According to rigid-ion Morse (force field), Ca2TiSiO6 in #123 (-1.5% [001] uniaxial strain) has an elastic strain energy of 1.453 meV per atom and a σ_uniaxial (tensile > 0) of -3.001 GPa.